PBEsol run on In1 Pd2 (Fd-3m, cubic) finished: lowest Γ-point phonon frequency excluding acoustic modes (imaginary reported as negative) = -68.71 1/cm
PBEsol run on O6 Sn1 Ti1 Zn2 (R3, rhombohedral) finished: lowest Γ-point phonon frequency excluding acoustic modes (imaginary reported as negative) = 93.21 1/cm
HSE06 run on Ag2 O4 Si1 Zn1 (Pc, monoclinic), under uniaxial strain of -1% in the [001] direction finished: lowest Γ-point phonon frequency excluding acoustic modes (imaginary reported as negative) = 46.15 1/cm
r2SCAN run on Al2 As1 In4 P5 (P3m1, trigonal) finished: lowest Γ-point phonon frequency excluding acoustic modes (imaginary reported as negative) = 35.95 1/cm
PBEsol run on Pd2 Ti1 (I4/mmm, tetragonal), uniaxial ε_[100] = +3%, ε⊥ = 0 finished: lowest Γ-point phonon frequency excluding acoustic modes (imaginary reported as negative) = 129.8 1/cm
PET-OMat-S+D3(BJ) (machine-learned potential) run on Ir1 K1 Se2 (R-3m, rhombohedral) finished: lowest Γ-point phonon frequency excluding acoustic modes (imaginary reported as negative) = 107.4 1/cm
SevenNet-0 (machine-learned potential) run on Sc3Zn2Sn (P4/mmm) finished: lowest Γ-point phonon frequency excluding acoustic modes (imaginary reported as negative) = 58.38 1/cm
r2SCAN run on TiAl3-type Pd3In (I4/mmm), -1% biaxial strain in the (110) plane finished: lowest Γ-point phonon frequency excluding acoustic modes (imaginary reported as negative) = 134.7 1/cm
rVV10 run on Cd2 Ga2 S5 (P-3m1, trigonal), keeping the Mg2Ga2S5 lattice finished: lowest Γ-point phonon frequency excluding acoustic modes (imaginary reported as negative) = 35.30 1/cm
r2SCAN run on Ag1 Pd1 Pt1 Zn1 (I4/mmm, tetragonal) finished: lowest Γ-point phonon frequency excluding acoustic modes (imaginary reported as negative) = 85.71 1/cm
rev-vdW-DF2 run on Hf3 Sb1 (Pm-3m, cubic) finished: lowest Γ-point phonon frequency excluding acoustic modes (imaginary reported as negative) = 123.4 1/cm
PBEsol run on As2 Hg1 S4 (C2/m, monoclinic) finished: lowest Γ-point phonon frequency excluding acoustic modes (imaginary reported as negative) = -34.09 1/cm